TiC (titanium carbide) (P6_3/mmc) / r²SCAN / unit cell dimension a: 3.609 angstrom / c: 4.289 angstrom; vs lab value: a = 3.06 Å (hexagonal martensite, deformation-induced martensite)
PdNiSi2 (Pmc2_1) / GGA-PBE / unit cell dimension a: 3.396 angstrom / unit-cell parameter b: 5.931 angstrom / c: 5.412 angstrom / ρ_calc: 6.740 g/cm³ / average nearest-neighbor distance ⟨d_NN⟩: 2.349 angstrom / shortest interatomic distance d_min: 2.325 angstrom
WMoSe4 (P-6m2), P-on-Se substitution (next to 3 W), 1 out of 16 / PBE+D3(BJ) / unit cell dimension a: 3.280 angstrom / c: 12.53 angstrom / average of the 3 shortest interatomic distances from the doping site: 2.413 angstrom / per-atom volume change ΔV/V_0: -1.407 %
WMo2 (Fmmm) / GGA-PBEsol / unit cell dimension a: 3.137 angstrom / unit-cell parameter b: 4.445 angstrom / c: 13.30 angstrom / ρ_calc: 13.46 g/cm³ / average nearest-neighbor distance ⟨d_NN⟩: 2.711 angstrom / shortest interatomic distance d_min: 2.708 angstrom
CuAu-I-type Ga2AsSb, Si-on-Ga substitution, 1 out of 16 / GGA-PBE / unit cell dimension a: 4.245 angstrom / c: 5.994 angstrom / average of the 4 shortest interatomic distances from the doping site: 2.548 angstrom / per-atom volume change ΔV/V_0: 0.317 %
KNaAu2 (P4/mmm) / GGA-PBE / unit cell dimension a: 3.779 angstrom / c: 7.536 angstrom / ρ_calc: 7.035 g/cm³ / average nearest-neighbor distance ⟨d_NN⟩: 3.167 angstrom / shortest interatomic distance d_min: 3.051 angstrom
TaSeTe (P-6m2), Bi substituting for Ta (next to 6 Te), 1 in 8 / rev-vdW-DF2 / unit cell dimension a: 3.556 angstrom / c: 13.66 angstrom / average of the 6 shortest interatomic distances from the doping site: 3.069 angstrom / per-atom volume change ΔV/V_0: 2.127 %
HfTaSe2Te2 (Pm) / PBE+D3(BJ) / unit cell dimension a: 6.330 angstrom / unit-cell parameter b: 3.649 angstrom / c: 6.357 angstrom
NbVO5 (Cc) / GGA-PBEsol / unit cell dimension a: 12.33 angstrom / unit-cell parameter b: 4.775 angstrom / c: 5.491 angstrom
rock-salt barium sulfide, La-on-Ba substitution, 12.5% La doping / r²SCAN / unit cell dimension a: 6.336 angstrom / average of the 6 shortest interatomic distances from the doping site: 3.016 angstrom / per-atom volume change ΔV/V_0: -3.962 %
ZrOs2 (P63/mmc) / r²SCAN / unit cell dimension a: 5.199 angstrom / c: 8.580 angstrom; vs lab value: a = 5.18 Å (MgZn2 type (C14))
InAlSe3 (R32) / GGA-PBE / unit cell dimension a: 6.755 angstrom / c: 18.09 angstrom / ρ_calc: 5.280 g/cm³ / average nearest-neighbor distance ⟨d_NN⟩: 2.623 angstrom / shortest interatomic distance d_min: 2.577 angstrom
ZnSiAs2 (zinc silicon arsenide) (R3m) / GGA-PBE / unit cell dimension a: 4.003 angstrom / c: 19.49 angstrom
WSSe (P-3m1) / PBE+D3(BJ) / unit cell dimension a: 3.214 angstrom / c: 24.90 angstrom / ρ_calc: 8.792 g/cm³ / average nearest-neighbor distance ⟨d_NN⟩: 2.452 angstrom / mean spacing of neighbouring layers: 6.226 angstrom
InGa4Sb5 (R3m) / GGA-PBEsol / unit cell dimension a: 4.381 angstrom / c: 53.71 angstrom / ρ_calc: 5.595 g/cm³ / average nearest-neighbor distance ⟨d_NN⟩: 2.661 angstrom / shortest interatomic distance d_min: 2.641 angstrom
TaNb3As2P2 (Cm) / GGA-PBEsol / unit cell dimension a: 11.95 angstrom / unit-cell parameter b: 3.358 angstrom / c: 6.792 angstrom / lattice parameter β (conventional cell): 106.5 °
CuCo2S4 (Fd-3m), P substituting for S, 6.25% P / GGA-PBE / unit cell dimension a: 9.468 angstrom / average of the 4 shortest interatomic distances from the doping site: 2.247 angstrom / per-atom volume change ΔV/V_0: -0.165 %
SnGe2WO8 (Cmm2), Ga substituting for Ge (site 2 of 2), 1 in 4 / GGA-PBEsol / unit cell dimension a: 6.485 angstrom / unit-cell parameter b: 6.478 angstrom / c: 6.201 angstrom / average of the 6 shortest interatomic distances from the doping site: 1.996 angstrom / per-atom volume change ΔV/V_0: 0.292 %
GeSi5N8 (I-4), Bi substituting for Si (site 2 of 2), 1 in 20 / r²SCAN / unit cell dimension a: 6.538 angstrom / c: 6.630 angstrom / average of the 4 shortest interatomic distances from the doping site: 2.164 angstrom / per-atom volume change ΔV/V_0: 3.023 %
β-diniobium nitride / GGA-PBE / unit cell dimension a: 5.312 angstrom / c: 4.998 angstrom; vs lab value: a = 5.267, c = 4.988 Å (β)
zinc-blende indium bismuthide / GGA-PBEsol / unit cell dimension a: 6.723 angstrom / ρ_calc: 7.078 g/cm³ / average nearest-neighbor distance ⟨d_NN⟩: 2.911 angstrom / shortest interatomic distance d_min: 2.911 angstrom
w-indium nitride, Ge-on-In substitution, 1 out of 18 / GGA-PBEsol / unit cell dimension a: 3.512 angstrom / c: 5.688 angstrom / average of the 4 shortest interatomic distances from the doping site: 1.914 angstrom / per-atom volume change ΔV/V_0: -1.349 %
BaTaO3 (Pm-3m) / GGA-PBE / unit cell dimension a: 4.129 angstrom
Hf4TaC5 (I4/m), Cl-on-C substitution (next to 4 Hf and 2 Ta), 5% Cl doping / r²SCAN / unit cell dimension a: 7.309 angstrom / c: 4.643 angstrom / average of the 6 shortest interatomic distances from the doping site: 2.535 angstrom / per-atom volume change ΔV/V_0: 2.294 %
CoPt3Ni2 (P4/mmm) / GGA-PBEsol / unit cell dimension a: 2.670 angstrom / c: 10.82 angstrom / ρ_calc: 16.39 g/cm³ / average nearest-neighbor distance ⟨d_NN⟩: 2.605 angstrom / average distance d_avg from Co to the 12 nearest atoms: 2.628 angstrom
SnGeSi8 (R3m), Ga-on-Sn substitution, 1 out of 4 / GGA-PBE / unit cell dimension a: 3.944 angstrom / c: 48.77 angstrom / average of the 4 shortest interatomic distances from the doping site: 2.420 angstrom / per-atom volume change ΔV/V_0: -1.252 %
rock-salt silver bromide / GGA-PBE / unit cell dimension a: 5.839 angstrom; vs lab value: a = 5.77 Å (fcc)
Na2ZnSe2 (Ibam), N-on-Se substitution, 25% N doping / GGA-PBE / unit cell dimension a: 6.442 angstrom / unit-cell parameter b: 11.44 angstrom / c: 5.981 angstrom / average of the 2 shortest interatomic distances from the doping site: 1.997 angstrom / per-atom volume change ΔV/V_0: -9.965 %
AlInGa2S6 (R3), Ge-on-Ga substitution (site 1 of 2), 1 out of 6 / GGA-PBEsol / unit cell dimension a: 6.222 angstrom / c: 16.88 angstrom / average of the 6 shortest interatomic distances from the doping site: 2.539 angstrom / per-atom volume change ΔV/V_0: 0.904 %
In2Ga2SSe3 (P3m1) / PBE+D3(BJ) / unit cell dimension a: 3.860 angstrom / c: 16.15 angstrom
Ba2ScSbO6 (P4/mmm) / GGA-PBE / unit cell dimension a: 4.156 angstrom / c: 8.330 angstrom
Sr2GaVO6 (Fm-3m) / GGA-PBE / unit cell dimension a: 7.771 angstrom